First-principles data

Task: estimate the PBE result for the (11-20) surface of TaNbC (P3m1) (6.3 Å film).
Answer: WF 3.49 eV